Computed values

layered LiNbO2 (+1.5% uniaxial strain along [1-100]) was studied in B3PW91, where its calculated bandgap energy equals 2.69 eV.